Simulation summary

monoclinic B2PN (Cm) | r²SCAN (remark: doubtful: it includes the strain energy of another functional's geometry) | energy of mixing ΔE_mix (reference states: BN and BP, both in space group P63mc) 430.5 meV/atom